Computed values

Crystal & Space group & System & Functional & Remark & Result \\
\hline
gaseous V(O)Me⁻ & - & anion of: methyloxovanadium & ωB97M-V//ωB97X-D3(BJ) & - & spin degeneracy of the electronic ground state 4 \\
Sc-doped wurtzite GaN with Sc on 25% of cation sites & - & (0001) film, in-plane biaxial strain -1%, a single quasi-random Ga$_{36}$Sc$_{12}$N$_{48}$ configuration, best (lowest) unconstrained path found for reversing P in 48 f.u. & r2SCAN+rVV10 & not checked against measurements & barrier height for polarization switching 101.8 meV per formula unit \\
SiO$_{2}$ film on the Si(001) substrate in model 3 & - & O dangling bond (backed by one Si) with F in place of the O (charge 0; 5.4 Å into the amorphous SiO2 from the interface; nearest its centre are F at 0.0 Å, Si at 1.6 Å and O at 2.5 Å) in a stack & PBEsol on HSE06 geometries & atoms' shifts narrowly missed their lab check; one small model of the interface & defect-induced Si 2p core-level binding-energy shift without final-state effects, for an individual atom 1.6 Å from the defect centre 0.52 eV; defect-induced O 1s core-level binding-energy shift without final-state effects, for an individual atom 2.5 Å from the defect centre 0.27 eV; mean defect-induced chemical shift of the oxygen 1s binding energy (initial state, 2 atoms at 2.6 Å from the defect centre) 0.26 eV; defect-induced O 1s core-level binding-energy shift without final-state effects, for an individual atom 2.9 Å from the defect centre -0.49 eV; defect-induced O 1s core-level binding-energy shift without final-state effects, for an individual atom 3.0 Å from the defect centre -0.10 eV; defect-induced O 1s core-level binding-energy shift without final-state effects, for an individual atom 3.2 Å from the defect centre -0.16 eV \\
SiH4 adsorbed on bare Ru(0001) & - & coverage 0.99 per nm², reacted: split into SiH (on Ru) and 3 × H (on Ru), 3 Si-H bonds opened & r2SCAN+rVV10 & - & shortest bond from adsorbate Si to surface Ru 2.35 Å; shortest bond from adsorbate H to surface Ru 1.67 Å \\
gaseous CClBrI⁻ & - & anion of: bromochloroiodomethyl radical & ωB97M-V//ωB97X-D3(BJ) & - & spin degeneracy of the electronic ground state 1 \\
gas-phase abstraction reaction of H atoms with RhH(CO)$_{4}$ to give Rh(CO)$_{4}$ and H$_{2}$ & - & - & PBE0-D3(BJ)//ωB97X-D3(BJ) & the same calculation in ωB97M-V missed its lab check on transition metals' reaction enthalpies & heat of reaction ΔH at 298 K -144.4 kJ/mol \\
clean Nb(110) & - & - & RPBE on r2SCAN+rVV10 geometries & - & work function 4.4 eV \\
SrF$_{2}$(111) slab & - & reaction Sr(acac)* + F* + Hacac(g) → Sr(acac)2* + HF(g) at a top Sr atom (originally bonded to 7 F), cell area 1.29 nm² & r2SCAN+rVV10 & not checked against measurements; crowded by its periodic images & energy change on ligand uptake 0.20 eV \\
wurtzite BeO & P63mc & Si on Be's site, charge +2, no free-carrier scattering, 1e20 defects/cm³, 300 K, relaxation-time approximation & PBEsol (partly with r2SCAN force constants) + T-matrix and Boltzmann transport & the same calculation in r2SCAN missed its lab check on dopants that give free carriers; the defect's scattering is probably a little low; the force constants are rough & phonon frequency at 50% thermal conductivity accumulation 7.0 THz; phonon MFP at 50% thermal conductivity accumulation 73 nm \\
am-In$_{2}$O$_{3}$ & - & O atom (neighbours In at 2.03 Å (which has 4 O), In at 2.09 Å (5 O), In at 2.17 Å (5 O); 3.52 Å from the defect) at interstitial H (charge -1; as H on metal; nearest metals In at 1.8 Å, In at 2.0 Å, In at 3.1 Å, In at 3.4 Å and In at 3.4 Å) & r2SCAN & such values missed their lab check; a learned potential made the glass; usually not the lowest form at this charge; includes a lasting rearrangement of the glass & ¹⁷O quadrupole coupling C_Q (eQV_zz/h) 4.80 MHz; η$_{Q}$ 0.21 \\
SiCl$_{2}$F$_{2}$(ads) → SiClF$_{2}$(ads) + Cl(ads) on Si-terminated RhSi(011) (MnP type, axes b < a < c) & - & - & r2SCAN+rVV10//rev-vdW-DF2 & the same calculation in rev-vdW-DF2 missed its lab check & transition-state energy relative to the adsorbed reactant 0.82 eV; E$_{TS}$ − E(gas-phase reactant) 0.37 eV \\
aqueous cleavage of the Si-Si bond of SiH(OH)-SiH2 in the ring SiH(OH)(SiH2)4 (a cluster model of amorphous silicon) by OH⁻ & - & extra explicit H2O: 3, etchant: 1 mol/L, pathway: direct, no adduct & ωB97M-V/SMD//B3LYP-D4 & this method missed its lab check & Gibbs energy change ΔG for forming the prereaction complex from the separated reactants at 25 °C -15.6 kJ/mol; Gibbs free energy of TS1 (Si–O formation, Si–Si cleavage and H transfer) relative to the separated reactants at 25 °C 59.7 kJ/mol; ΔG of the intermediate vs. separated reactants (bond broken, new group bound to the center, 25 °C) -30.2 kJ/mol; Gibbs free energy of the second transition state (H transfer) relative to the separated reactants at 25 °C -18.2 kJ/mol; ΔG of the product complex vs. separated reactants (25 °C) -112.5 kJ/mol \\
an isolated pair of neutral N and Cd atoms & - & lowest electronic state found, the interaction energy over the bare nuclei's repulsion & scalar-relativistic r2SCAN & not checked against measurements & V(r)/[Z₁Z₂e²/(4πε₀r)] at a separation of 0.15 Å 0.341; V(r)/[Z₁Z₂e²/(4πε₀r)] at a separation of 0.2 Å 0.266; V(r)/[Z₁Z₂e²/(4πε₀r)] at a separation of 0.25 Å 0.207; V(r)/[Z₁Z₂e²/(4πε₀r)] at a separation of 0.3 Å 0.162; V(r)/[Z₁Z₂e²/(4πε₀r)] at a separation of 0.35 Å 0.130; V(r)/[Z₁Z₂e²/(4πε₀r)] at a separation of 0.4 Å 0.106 \\
Lu$_{8}$Te & P$\bar{6}$2m & crystal structure from r2SCAN & HSE06 + Boltzmann transport with a constant mean free path & not checked against measurements & Δρ$_{⊥}$/ρ$_{0}$ (orbital, averaged over three axes, Bλ = 100 T·nm) 1.8 %; Δρ$_{⊥}$/ρ$_{0}$ (orbital, averaged over three axes, Bλ = 1000 T·nm) 61 %; orbital Δρ$_{∥}$/ρ$_{0}$ averaged over three axes at Bℓ = 100 T·nm 0.80 %; orbital Δρ$_{∥}$/ρ$_{0}$ averaged over three axes at Bℓ = 1000 T·nm 21 % \\
Cu$_{2}$O(100) model of the Cu native oxide, with 5.6 bridging OH sites per nm² & - & full inhibitor layer of aniline (bound by aniline + OH* → C6H6N* + H2O), supercell area 1.43 nm², surface density 4.2 molecules per nm² & rev-vdW-DF2//r2SCAN+rVV10 & r2SCAN+rVV10 missed its lab check on layers' densities and losses & average energy change of the reaction per molecule -0.37 eV; re-adsorption reaction energy of the least strongly bound molecule -0.46 eV \\
gas-phase reaction Ru(CO)4(PEt3) → Ru(CO)4 + PEt3 & - & - & PBE0-D3(BJ) & - & d(Ru-P) to the leaving ligand in the reactant 2.367 Å; sum of Wiberg-Mayer bond orders to the leaving ligand 0.51; relaxed force constant of the cleaved bond, before cleavage 169 N/m; net charge on the dissociating ligand in the undissociated reactant from Bader analysis 0.34 e; vertical bond dissociation energy, electronic energy only 302 kJ/mol \\
amorphous HfO2 with 6.7 OH per nm² & - & reaction OH* + FC6H4NH2 → C6H5FN* + H2O, 1.19 nm² cell & optB88-vdW//r2SCAN+rVV10 & not checked against measurements; one patch of a glass that a learned potential made & reaction energy from the separated reactants to the adsorbed products -0.40 eV; reaction energy including product desorption, relative to the separated reactants 0.52 eV; overall energy change from isolated reactants to isolated products (with annealing of the surface) 0.24 eV; by-product desorption energy 0.92 eV \\
gas-phase reaction [AgMe]2 → 2 AgMe & - & - & a collision-limit estimate on r2SCAN-D4//PBE0-D3(BJ) & not checked against measurements & log10 of an upper bound on the high-pressure rate constant in s⁻¹ at 200 °C 6.1; log10 of an upper bound on the high-pressure rate constant in s⁻¹ at 300 °C 7.8; log10 of an upper bound on the high-pressure rate constant in s⁻¹ at 400 °C 9.0 \\
hydroxylated α-cristobalite SiO$_{2}$(101) (single silanols, 4.9 OH/nm²) & - & F atom (bonded to Si of the surface) of reacted PF5 (split into F4HOP (with OH from the slab, with no bond to the surface) and F (on Si)), adsorbate coverage of 0.61 per nm² & r2SCAN ΔSCF on r2SCAN+rVV10 geometries & not checked against measurements; other products may be lower & F 1s core-electron binding energy (CEBE) shift referenced to the mean CEBE of the inequivalent F atoms attached to P in an isolated PF$_{5}$ molecule -2.37 eV; initial-state part of the F 1s shift (relative to F bonded to P in gaseous PF5, the mean over its unlike such atoms) -1.16 eV; final-state (screening) part of the F 1s shift (relative to F bonded to P in gaseous PF5, the mean over its unlike such atoms) -1.21 eV \\
gas-phase reaction ZrF4(NHMe2) → ZrF4 + HNMe2 & - & - & CCSD(T)//PBE0-D3(BJ) & not checked against measurements & bond dissociation enthalpy at 298 K 115.7 kJ/mol \\
perovskite-phase SrTiO$_{3}$ with Zr occupying 1 of the Ti sites in 4 formula units & - & film orientation: (001), biaxial strain: 0%, SG: P1, axes: pseudocubic, a ≤ b & PBEsol & the same calculation in PBEsol on the r2SCAN+rVV10 structure missed its lab check; for one orientation of the dopants & ε$_{∞}$,aa 5.54; relative permittivity at optical frequencies for E ∥ b 5.55; optical dielectric constant along the c axis 5.46 \\
clean Pt(111) & - & one impact of a neutral 4 eV Xe atom, projectile launched 45° from the normal, aimed to miss one top-layer platinum atom by 1.40 Å and another by 1.12 Å, 0 K substrate, depths taken from the highest host atom, negative above it & r2SCAN molecular dynamics & one trajectory, not a mean & shortest projectile–atom distance in the 1.3 fs snapshot 4.44 Å; shortest projectile–atom distance in the 27.2 fs snapshot 3.96 Å; shortest projectile–atom distance in the 53.7 fs snapshot 3.52 Å; shortest projectile–atom distance in the 80.2 fs snapshot 3.16 Å; shortest projectile–atom distance in the 107.4 fs snapshot 2.87 Å; shortest projectile–atom distance in the 136.8 fs snapshot 2.55 Å \\
bare tetragonal SrTiO3(001), TiO2-ended & - & etch step CF3I(g) → CF3 (on 1 O and 1 Ti) + I (on 1 Ti) (CF3I breaking its C-I bond), 1.21 nm² cell & r2SCAN+rVV10 & - & Bader atomic charge of the reacting titanium atom in the transition-state structure 2.25 e; Bader atomic charge of the reacting oxygen atom in the transition-state structure -1.09 e; Bader atomic charge of the reacting carbon atom in the transition-state structure 1.95 e; Bader atomic charge of the reacting iodine atom in the transition-state structure -0.23 e \\
gas-phase dissociative ionization e⁻ + SiMe2 → SiMe⁺ + CH3 + 2 e⁻ & - & - & PBE0-D3(BJ)//ωB97X-D3(BJ) & not checked against measurements & thermochemical threshold at 0 K 10.15 eV \\
amorphous In-Ga-Zn oxide (In:Ga:Zn = 1:1:4) & - & O atom (bonded to 1 In, 2 Ga and 1 Zn; 2.70 Å from the defect) at interstitial H (charge -1; as H on metal; nearest metals Zn at 1.7 Å, In at 1.8 Å, Zn at 2.6 Å, Ga at 3.2 Å and Zn at 3.2 Å) & r2SCAN & not checked against measurements; a learned potential made the glass; usually not the lowest form at this charge; without the cell's charged background, about 0.2 eV higher per unit of positive charge; with the core hole its sign may differ & ΔE$_{B}$(O 1s, initial state) with respect to the pristine-film O average 0.20 eV; initial-state O 1s core-level shift (CLS) from the same atom's binding energy in the pristine structure -0.07 eV \\
germanium dangling bond with three germanium neighbors after chlorine addition, close to the interface of HfO$_{2}$ with Ge(001) & - & 0.6 Å above the lower Ge(001)/HfO$_{2}$ interface, in the Ge, interface 2 & r2SCAN & one site in one model; the site was built around H, so may be tight; a lower structure may be missing; the passivant also bonds to other atoms; includes a wider rearrangement of the stack; not checked against measurements & chlorine binding energy (positive when bound, relative to the free atom) for a charge-conserving reaction at q = 0 3.75 eV; dissociation energy to release a free Cl atom with the Fermi level at the VBM of Ge (positive if bound) 3.51 eV; Cl detachment energy to a free atom (electron chemical potential at Ge midgap, positive if bound) 3.38 eV; energy gained on binding a free chlorine atom when the Fermi level lies at the conduction band minimum of germanium 3.25 eV \\
Pca2₁ ZrO$_{2}$ with 3.12% Mg on cation sites, compensated by vacancies on 1.56% of O sites & - & (111)-oriented film at +2% biaxial strain, single Zr$_{31}$MgO$_{63}$ special quasirandom structure & r2SCAN+rVV10 & - & average Bader charge of Mg 1.77 e; average Bader charge of Zr 2.69 e; average Bader charge of O -1.35 e \\
single iron adatom on suspended monolayer InSe without defects & - & - & r2SCAN+rVV10 & this method missed its lab check; may not be converged & transition-state energy relative to the isolated atom, for passage through the sheet -1.38 eV; transition-state energy for passing through the sheet, relative to bulk Fe 3.51 eV \\
Ga-doped 3C-SiC (F-43m) with 3.12% of the C sites substituted (1.5×10²¹ cm⁻³) & - & neutral dopants arranged periodically, fixed undoped r2SCAN cell, without spin-orbit interaction & HSE06 on r2SCAN geometries & not checked against measurements; the valence band edge is ill-defined & computed mean energy of the lowest minority-spin Ga p level in the gap (above the valence band edge) 0.91 eV; computed bottom of the lowest minority-spin Ga p level in the gap (above the valence band edge) 0.91 eV; computed top of the lowest minority-spin Ga p level in the gap (above the valence band edge) 0.91 eV; filling of the lowest minority-spin Ga p level in the gap 100 %; share on Ga of the lowest minority-spin Ga p level in the gap 32 % \\
C$_{2}$H$_{4}$ adsorbed on the bare (110) facet of Ta & - & non-dissociative adsorption, θ = 0.81 nm⁻² & r2SCAN+rVV10 & this method missed its lab check; at best metastable, as a reacted form is lower in r2SCAN+rVV10 & binding energy to the surface (negative if bound) -2.50 eV \\
amorphous In-Ga-Zn-O (In:Ga:Zn = 4:1:1) & - & O atom (bonded to 4 In; 2.54 Å from the defect) (the higher in coupling of 2 such) at interstitial H (charge -1; as H on metal; nearest metals In at 1.7 Å, In at 2.1 Å, In at 3.1 Å, Ga at 3.2 Å and Ga at 3.4 Å) & LAK on r2SCAN geometries & such values missed their lab check; a learned potential made the glass; usually not the lowest form at this charge & ¹⁷O quadrupole coupling C_Q (eQV_zz/h) 3.22 MHz \\
an O vacancy near the interface of amorphous Al2O3 on amorphous InGa3Zn2O8 & - & 5.0 Å into the amorphous InGa3Zn2O8 from interface 1, at a site bonded to 2 Ga + 2 Zn, Fermi level at the VBM of amorphous InGa3Zn2O8, against O2 molecules & r2SCAN & one site in one model; includes a wider rearrangement of the stack; not converged with the cell's size; a lower structure may be missing; not checked against measurements & E$_{f}$ (q = +2) 0.30 eV \\